| formula | symmetry | case | method | remark | result |
|---|---|---|---|---|---|
| Co2ZrSi2 | I4/mmm | - | HSE06 hybrid DFT | - | density of states within about 0.2 eV of the Fermi level 0.286 states/eV per atom |
| Zr3NiLiCuAl3 | P-62c | at 3 GPa | r2SCAN meta-GGA | - | density of states within about 0.4 eV of the Fermi level 0.555 states/eV per atom |
| Co3NiCu2 | P4mm | +0.5% biaxial strain in the (001) plane | r2SCAN meta-GGA | - | volume 11.1 Å³ per atom |
| NbWGe | P4/nmm | on the lattice of ZrWGe | vdW-DF2 | - | density of states within about 0.2 eV of the Fermi level 0.723 states/eV per atom |
| CN6O | Pnma | at 3 GPa | HSE06+D3(BJ) | - | calculated smallest direct gap 4.637 eV; median energy of the optical transitions 7.745 eV |
| C18H12P4 | P-1 | at 2 GPa | HSE06+D3 | - | lattice constant a 5.278 Å; lattice constant b 7.427 Å; lattice constant c 10.01 Å; density 1.545 g/cm³; mean distance to the nearest neighbour 1.199 Å; shortest distance from C to its first shell of neighbours 1.079 Å |
| SrVMnP2 | I-4m2 | - | rVV10 | doubtful | bulk modulus 64 GPa |
| Cu2Co2Al7 | C2/m | - | MACE-MPA-0 (machine-learned potential) | - | shear modulus (Hill average) 58.64 GPa; Young's modulus (Hill average) 151.4 GPa; Poisson's ratio (Hill average) 0.291; longitudinal speed of sound in a polycrystal 6.415 km/s; transverse speed of sound in a polycrystal 3.482 km/s; elastic Debye temperature 485.2 K |
| Mn2FeRh2CoAl2 | P-4m2 | - | DFT (PBEsol) | - | net moment 0.88 μB per atom |
| Cd3HgS3Se | Amm2 | - | DFT (PBEsol) | - | transverse speed of sound in a polycrystal 1.697 km/s; elastic Debye temperature 193.2 K |
| InY2Pd3 | P4/mmm | - | HSE06 hybrid DFT | - | lowest optical phonon at the zone centre (negative if imaginary) 60.28 cm⁻¹ |
| Hg4P6N12S | I-43m | - | HSE06 hybrid DFT | - | calculated band gap 3.42 eV |
| Co4CdIn3 | P4/mmm | - | DFT (PBEsol) | - | energy of formation 0.16 eV per atom |
| Sc2CoSn | P4/mmm | - | r2SCAN meta-GGA | doubtful: it relaxed to a cell whose proportions differ from the given one's by over 8% | lowest optical phonon at the zone centre (negative if imaginary) 121.2 cm⁻¹ |
| Ti5Mo4Cu | P4/mmm | - | PET-OMat-S (machine-learned potential) | - | bulk modulus 151 GPa |
| Fe6GaGe | P-6m2 | - | r2SCAN meta-GGA | - | density of states within about 0.2 eV of the Fermi level 0.540 states/eV per atom; spin polarisation near the Fermi level -27.81 %; largest spin moment on one atom 2.623 μB |